DFT results

* β-silicon nitride, antimony-on-nitrogen substitution (SbN), at the N site with 3 Si neighbors (average distance 1.74 Å), spin moment 0 μB in the +2 charge state and 1 μB in the +1 charge state, with the +2 charge state in a metastable structure: HISS (remark: it has rearranged away from the named sites; one charge is never the lowest (negative U); such barriers missed their lab check, and real ones can be far lower) Marcus electron-capture barrier, q = +2 1.62 eV, classical thermal barrier for hole capture from the 1D configuration-coordinate model, starting charge state +1 0.22 eV, Marcus barrier for valence-band hole capture by the +1 charge state 0.21 eV
* monoclinic hafnium oxide (P21/c, no. 14), arsenic-on-hafnium substitution (AsHf), total magnetic moment 1 μB for q = 0 and 0 μB for q = -1: HSE (remark: one charge is never the lowest (negative U); the host also self-traps holes; such barriers missed their lab check, and real ones can be far lower) Marcus barrier for valence-band hole capture by the -1 charge state 0.14 eV
* wurtzite AlN (P63mc), Ca on Al's site, net spin 2 μB at charge +1 and 1 μB at charge 0: r²SCAN (remark: from an extrapolated curve; such barriers missed their lab check, and real ones can be far lower) Marcus barrier for valence-band hole capture by the 0 charge state 0.08 eV
* silicon, chlorine in an interstitial position (Cl_{i}), total magnetic moment 0 μB for q = +1 and 1 μB for q = 0: HSE (remark: depends on the cell's size; such barriers missed their lab check, and real ones can be far lower) Marcus electron-capture barrier, q = +1 0.01 eV